(100)-oriented Sc2ZrIn surface (space group I4/mmm, #139), thickness t = 13.1 Å | DFT (LDA) | work function Φ: 3.66 eV